{"formula": "clean Ge(100)-p(2×2) surface with asymmetric dimers", "case": "C atom (bonded to 3 H and N; one of 8 alike) of intact adsorbed Hf(NMe2)4, adsorbed at an areal density of 0.78/nm²", "xc": "PBEsol ΔSCF on r2SCAN+rVV10 geometries", "remark": "its lab check passed, but had no case like this", "C 1s core-level binding energy (CLBE, from the surface's pre-adsorption vacuum level, aligned to one measured peak) [eV]": 290.86}
{"formula": "gallium arsenide", "sg": "No. 216", "case": "Sn_Ga at the Ga core of the vacancy-type Frank partial dislocation, b = 1/3⟨111⟩, line direction ⟨110⟩, stacking fault on (111), lowest-energy core structure found, one defect per 16.0 Å of dislocation line", "xc": "r²SCAN", "remark": "not checked against measurements; includes the potential of a charged line, which depends on the cell", "+1/-1 charge-state transition energy at the dislocation core, referenced to the bulk valence band edge [eV]": 0.66}
{"formula": "amorphous Ga2O3", "case": "Ga atom (neighbours O at 1.87, 1.88 and 1.90 Å; nearest metal Ga at 2.99 Å; 3.79 Å from the defect) with the most spin in its sphere at an O vacancy holding one H (charge 0; as H on metal; the missing O was bonded to 3 Ga; nearest metals Ga at 2.0 Å, Ga at 2.1 Å, Ga at 2.1 Å, Ga at 3.0 Å and Ga at 3.2 Å)", "xc": "r²SCAN", "remark": "not checked against measurements; a learned potential made the glass; this method's Ga and In couplings were 30 to 70% too small in two measured radicals; the isotropic part lacks core polarization; this form is never the stable one in HSE06", "Ga-69 isotropic HFCC [MHz]": 3521, "⁶⁹Ga hyperfine tensor eigenvalue closest to zero [MHz]": 3441, "intermediate-magnitude principal value of the ⁶⁹Ga hyperfine tensor [MHz]": 3441, "largest-magnitude ⁶⁹Ga A-tensor principal component [MHz]": 3680}
{"formula": "loss of one H atom from adsorbed CH3CH2I to the Rh(111) surface, leaving CH3CHI* and H*, at a CO precoverage of 9.9 per nm²", "case": "slab area 1.01 × 10⁻¹⁴ cm² per cell", "xc": "r2SCAN+rVV10//rev-vdW-DF2", "remark": "the same calculation in rev-vdW-DF2 missed its lab check on clean surfaces' barriers; the slab's lower magnetic state isn't used; the clean surface's value is doubtful", "ΔΔE_TS (covered − clean, each vs. gas phase) [eV]": 1.32}
{"formula": "(Sc, H)-codoped Pbcn HfO2 with 3.12% of the cations replaced by Sc and 1.56% of the anions by H", "case": "unstressed, disorder represented by a single Hf31ScO63H quasirandom cell", "xc": "HSE06 on r2SCAN+rVV10 geometries", "remark": "not checked against measurements", "relative energy (polar Pca2_1 phase = 0) [meV per formula unit]": 4.3}
{"formula": "a-InGaZnO (In:Ga:Zn = 1:2:1)", "case": "O atom (bonded to 1 Ga and 3 Zn; 3.46 Å from the defect) at an O vacancy (charge 0; the missing O was bonded to 2 Ga and 2 Zn; nearest metals Ga at 1.3 Å, Zn at 1.8 Å, Zn at 2.0 Å, Ga at 2.4 Å and Ga at 3.2 Å)", "xc": "HSE06 on r2SCAN geometries", "remark": "such values missed their lab check; a learned potential made the glass; includes a lasting rearrangement of the glass", "¹⁷O QCC (C_Q) [MHz]": 2.61}
{"formula": "alpha-Al2O3", "sg": "R-3c", "case": "La on Al's site next to Y on Al's site, in its lowest form at each charge", "xc": "DD-r2SCAN", "remark": "the supercell may bias an open shell's anisotropy; not checked against measurements", "lowest principal value of the force dipole tensor at defect charge q = +1, Fermi level at the top of the valence band (positive when it dilates the crystal) [eV]": 37.7, "P_2 (principal elastic dipole components ordered P_1 ≤ P_2 ≤ P_3, positive = expansive), q = +1, E_F = E_VBM [eV]": 54.8, "elastic dipole tensor, max. principal value (q = +1, E_F at VBM, > 0 for expansion) [eV]": 62.7}
{"formula": "α-cristobalite SiO2(101) with 4.9 single silanols per nm²", "case": "band of the Si-O stretch of OH bonded to Si (one mode per cell) at the reacting site after the step La-O-H* + Hf(NMe2)4 → La-O-Hf(NMe2)3* + HNMe2 (earlier: LaCp3 binds at O-H and loses Cp as CpH, then H2O replaces the grafted group's Cp with OH, releasing CpH (twice)), 1.6 nm² cell", "xc": "r2SCAN+rVV10", "remark": "such values missed their lab check in r2SCAN+rVV10; other bonds also changed, which the equation doesn't show; the product may have lower forms", "wave number (harmonic) [cm-1]": 897, "harmonic frequency with H replaced by D [cm-1]": 897}